[ωB97X-D3(BJ)] gaseous BF2Cl⁻, doublet, anion of: chlorodifluoroborane (remark: the ion is at best metastable): central atom–ligand distance d(B–F) = 1.388 Å, B–Cl interatomic distance = 1.931 Å, Cl–B–F angle = 110 deg, angle between two B–F bonds = 112 deg